Simulation summary

tetragonal (P42/nmc) ZrO2:Gd,F with Gd at a cation-site fraction of 12.5% and F at an anion-site fraction of 6.25%, 0 GPa, Zr28Gd4O60F4 quasirandom supercell, single configuration
functional: PBEsol
remark: not checked against measurements; the tetragonal cell is distorted, and is tetragonal only on average
shortest edge of the pseudocubic cell: 5.127 Å
middle edge of the pseudocubic cell: 5.128 Å
longest edge of the pseudocubic cell: 5.212 Å

Yb-substituted m-phase Hf0.5Zr0.5O2 (P21/c) with an Yb cation fraction of 18.8% and a compensating O-vacancy fraction of 4.69%, 0 GPa, Hf13Zr13Yb6O61 quasirandom supercell, single configuration
functional: PBEsol
remark: not checked against measurements; the monoclinic phase is strongly distorted
shortest edge of the pseudocubic cell: 5.176 Å
middle edge of the pseudocubic cell: 5.187 Å
longest edge of the pseudocubic cell: 5.316 Å